CH₂CH_ad → C₂H₂_ad + H_ad on IrSi (011) (Si-terminated, axes b < a < c)
functional: rev-vdW-DF2
remark: not checked against measurements
reaction energy (each species adsorbed separately): 0.19 eV

Zr(NMe2)4 adsorbed on fluorinated monoclinic HfO2(-111), with 18.3 F per nm², coverage 0.76 per nm², intact
functional: r2SCAN+rVV10
remark: not checked against measurements; the surface is metastable, as it has a lower form; a bond of the surface opens
adsorption energy (negative if bound): -2.81 eV

gaseous Pt(OAc), name: (acetato)platinum
functional: ωB97M-V without VV10//ωB97X-D3(BJ)
dipole moment: 0.56 D

the gas-phase dissociative ionization e⁻ + TiMe4 → TiMe3 + CH3⁺ + 2 e⁻
functional: PBE0-D3(BJ)//ωB97X-D3(BJ)
remark: not checked against measurements
thermochemical threshold energy at 0 K: 12.60 eV

free-standing (001) slab of tetragonal (P42/nmc) Hf₀.₅Zr₀.₅O₂ with 4 cation layers, indexed on a 3.6 × 3.6 × 5.2 Å cell, Hf and Zr in alternate planes, in-plane lattice relaxed, with areas as cut, bare
functional: r2SCAN+rVV10
remark: not checked against measurements; the film left that phase as it relaxed, and what it became depends on the search
effective coordination number in cation layer 1 (counted from the surface, mean of both faces): 5.2
effective coordination number in cation layer 2 (counted from the surface, mean of both faces): 6.2

gaseous HfOI, name: iodooxohafnium
functional: ωB97M-V without VV10//ωB97X-D3(BJ)
remark: not checked against measurements
mean static electronic polarizability: 15.6 Å³

C40 MoSi₂, interstitial tantalum atom
functional: HSE
remark: an unsure finite-size correction; a lower state may be missing; the guest may have taken a host atom's site; spin-orbit coupling matters here, and is left out; less sure for a partly filled d or f shell; this method missed its lab check
transition level above valence band (+1/-1): 0.25 eV
transition level below conduction band (+1/-1): 0.28 eV

the reaction CHNH2* → CHNH* + H* on Si-terminated MnP-type RhSi(011) (axes b < a < c)
functional: optB88-vdW//rev-vdW-DF2
remark: the same calculation in rev-vdW-DF2 missed its lab check; the barrier may be too low, as DFT didn't follow the whole path
activation barrier from the adsorbed reactant: 0.78 eV

amorphous InGaZnO₄ quenched at 270 K/ps, In atom (bonded to 5 O; 2.20 Å from the defect) at an O vacancy holding one H (charge -1; as H on metal; the missing O was bonded to 1 In, 1 Ga and 2 Zn; nearest metals Ga at 1.9 Å, In at 2.2 Å, Zn at 2.2 Å, Zn at 2.7 Å and Zn at 3.6 Å)
functional: LAK on r2SCAN geometries
remark: such values missed their lab check, which had only other elements; a learned potential made the glass; it may ionize in a larger cell; metals trap two of the electrons, and in HSE06 such forms are almost never as stable as charge +1
quadrupole coupling C_Q of ¹¹⁵In: -330 MHz

SrAg₅ [P6/mmm, hexagonal], r2SCAN structure
functional: LAK + Boltzmann transport with a constant mean free path
remark: the same calculation in r2SCAN missed its lab check
apparent carrier density from the size of the mean Hall coefficient at 295 K: 3.73 ×10²² cm⁻³
Hall mobility at 295 K per nm of mean free path: 1.46 cm²/(V s)

the reaction SiF3* → SiF2* + F* on Si-terminated Mo5Si3(110)
functional: harmonic transition-state theory on r2SCAN+rVV10//rev-vdW-DF2
remark: the same calculation in rev-vdW-DF2 missed its lab check on barriers
log10 of the forward rate constant in s⁻¹ (200 °C): 6.0
log10 of the forward rate constant in s⁻¹ (300 °C): 7.2
log10 of the forward rate constant in s⁻¹ (400 °C): 8.0
log10 of the backward rate constant in s⁻¹ (300 °C, per site at unit coverages): 9.4

Pt(111) + 5.0 O/nm² (adsorbed on the bare surface), removal of one surface atom as PtO2(g), 0.80 nm² cell
functional: RPBE//r2SCAN+rVV10
remark: not checked against measurements; an upper bound
removal energy (at the easiest site found, with any ligands taken from the surface): 2.41 eV

ScAl7N8 [Cm], Ru on Sc's site, an ordered alloy
functional: HSE
remark: less sure for a partly filled d or f shell; the host's gap may be too narrow
transition level above valence band (-1/-2): 4.32 eV
transition level below conduction band (-1/-2): 1.05 eV

bare (0001) face of ruthenium, reaction [CHO2]* + HfCp(NMe2)3 → NMe2* + [CHO2]Hf(C5H5)(NMe2)2* (HfCp(NMe2)3 = (cyclopentadienyl)tris(dimethylamido)hafnium) at a full inhibitor layer of HCOOH (bound by HCOOH → CHO2* + ½ H2; 7.6 per nm²), 1.57 nm² cell, gas at 10 Pa
functional: transition-state theory on rev-vdW-DF2//r2SCAN+rVV10
remark: not checked against measurements; a surface atom is drawn up, over an unknown barrier; from a constrained structure, not a true saddle; its electronic state is in doubt; the final products' energy is unknown; with estimated vibrations
log10 of the net rate per site in s⁻¹, ignoring competing reactions (150 °C): -47.9
log10 of the net rate per site in s⁻¹, ignoring competing reactions (250 °C): -40.1
log10 of the net rate per site in s⁻¹, ignoring competing reactions (350 °C): -34.7

SrAu₅ [P6/mmm, hexagonal]
functional: r²SCAN
remark: not checked against measurements
share of the projected density of states at the Fermi level (Sr s orbitals): 8 %
share of the projected density of states at the Fermi level (Sr p orbitals): 2 %
share of the projected density of states at the Fermi level (Sr d orbitals): 6 %
share of the projected density of states at the Fermi level (Au s orbitals): 38 %
share of the projected density of states at the Fermi level (Au p orbitals): 22 %
share of the projected density of states at the Fermi level (Au d orbitals): 25 %

ilmenite-structured SrSnO₃, stress-free
functional: r2SCAN+rVV10
remark: not checked against measurements; the ilmenite-type cell's phonons weren't tested
energy relative to the perovskite phase: 385.1 meV per formula unit